Calculated properties

Al2SiTe in I-42d, #122, calculated at 300 K | r2SCAN+rVV10 | frequency below which phonons contribute 50% of κL in 100 nm grains: 67 cm-1 | frequency below which phonons contribute 90% of κL in 100 nm grains: 149 cm-1
YWN3 in R3c, at 300 K | r2SCAN | frequency below which phonons contribute 50% of κL in 100 nm grains: 87 cm-1 | frequency below which phonons contribute 90% of κL in 100 nm grains: 310 cm-1
Na3Li3Fe2F12 in Ia-3d, at 300 K | r2SCAN+U | frequency below which phonons contribute 50% of κL in 100 nm grains: 47 cm-1 | frequency below which phonons contribute 90% of κL in 100 nm grains: 394 cm-1
Be2K2O11Si3Zn2 in Imma, #74, calculated at 600 K | r2SCAN | frequency below which phonons contribute 50% of κL in 100 nm grains: 65 cm-1 | frequency below which phonons contribute 90% of κL in 100 nm grains: 459 cm-1
CuS3ScSr in Cmcm, #63, calculated at 300 K | r2SCAN | frequency below which phonons contribute 50% of κL in 100 nm grains: 86 cm-1 | frequency below which phonons contribute 90% of κL in 100 nm grains: 200 cm-1
Br3CsTi in C2/m, #12, calculated at 300 K | r2SCAN+U+rVV10 | frequency below which phonons contribute 50% of κL in 100 nm grains: 60 cm-1 | frequency below which phonons contribute 90% of κL in 100 nm grains: 209 cm-1
In2NiSe4 in P1, #1, calculated at 300 K | r2SCAN+rVV10 | frequency below which phonons contribute 50% of κL in 100 nm grains: 39 cm-1 | frequency below which phonons contribute 90% of κL in 100 nm grains: 73 cm-1
MnNiO6Te in P42nm, #102, calculated at 300 K | r2SCAN+U | frequency below which phonons contribute 50% of κL in 100 nm grains: 125 cm-1 | frequency below which phonons contribute 90% of κL in 100 nm grains: 250 cm-1
Mg14ZnMnO16 in Pmmm, at 300 K | r2SCAN+U | frequency below which phonons contribute 50% of κL in 100 nm grains: 171 cm-1 | frequency below which phonons contribute 90% of κL in 100 nm grains: 396 cm-1
CrON in C2/m, at 300 K | r2SCAN | frequency below which phonons contribute 50% of κL in 100 nm grains: 194 cm-1 | frequency below which phonons contribute 90% of κL in 100 nm grains: 348 cm-1
potassium hexaiodorhenate(IV) in P21/c, #14, calculated at 300 K | r2SCAN+rVV10 | frequency below which phonons contribute 50% of κL in 100 nm grains: 17 cm-1 | frequency below which phonons contribute 90% of κL in 100 nm grains: 82 cm-1
delafossite CuRhO2 in R-3m, at 300 K | r2SCAN | frequency below which phonons contribute 50% of κL in 100 nm grains: 165 cm-1 | frequency below which phonons contribute 90% of κL in 100 nm grains: 258 cm-1
CaScGaS4 in Imma, at 300 K | r2SCAN | frequency below which phonons contribute 50% of κL in 100 nm grains: 78 cm-1 | frequency below which phonons contribute 90% of κL in 100 nm grains: 181 cm-1
Ge4Y5 in Cmce, #64, calculated at 600 K | r2SCAN | frequency below which phonons contribute 50% of κL in 100 nm grains: 55 cm-1 | frequency below which phonons contribute 90% of κL in 100 nm grains: 136 cm-1
MnO4Pd in C2/m, #12, calculated at 300 K | r2SCAN+U+rVV10 | frequency below which phonons contribute 50% of κL in 100 nm grains: 163 cm-1 | frequency below which phonons contribute 90% of κL in 100 nm grains: 313 cm-1
zircon-type scandium orthophosphate in I41/amd, #141, calculated at 300 K | r2SCAN | frequency below which phonons contribute 50% of κL in 100 nm grains: 153 cm-1 | frequency below which phonons contribute 90% of κL in 100 nm grains: 320 cm-1